Compound, Space group, Case, Method, Formation energy with respect to competing phases (LDA) [meV atom⁻¹]
nickel thorium nitride NiThN2, No. 140, compare: mixture, LDA against the same mixture relaxed again, 0.0
cesium zirconium sulfide CsZr14S12, No. 65, compare: mixture, LDA against the same mixture relaxed again, 87
lutetium tungsten nitride Lu5W2N5, No. 139, compare: mixture, LDA against the same mixture relaxed again, 59
SrCa2N2, C2/m, compare: mixture, LDA against the same mixture relaxed again, 22
NaCe2Y5Th2N10, No. 156, compare: mixture, LDA against the same mixture relaxed again, 68
Zr6Os4Hg3, I4/mmm, compare: mixture, LDA against the same mixture relaxed again, 14
Zr2Ni2Sn intermetallic, No. 127, compare: mixture, LDA against the same mixture, 22
thallium silver hafnium telluride Tl2Ag2HfTe4, No. 132, compare: mixture, LDA against the same mixture relaxed again, 59